PBEsol with a finer k-mesh on r2SCAN+rVV10 geometries predicts that a short-circuited RuO2(100)/ZrO2(001)/RuO2(100) capacitor with a polar Pca2_1 film and O-terminated electrodes (8 cation planes thick, rutile RuO2 strained to fit the film, abrupt single-domain model, polarization counted from cubic fluorite, polarized from bottom to top, with one O moved from the film's outermost layer into the electrode at the bottom interface, one per 80 Å², neutral cell) (remark: the same calculation in r2SCAN+rVV10 missed its lab check; an electrode reconstructed; an energy is sensitive to spin; includes a change in the film far from the defect; the film's middle turned into the tetragonal phase) has an energy to move that O into the electrode of 4.61 eV.